DFT results

Task: estimate the SevenNet-l3i5 (machine-learned potential) result for FeRu (space group P4/mmm) (-1% uniaxial strain along [100]) (remark: without LO-TO splitting).
Answer: ω_max(Γ) 309 cm⁻¹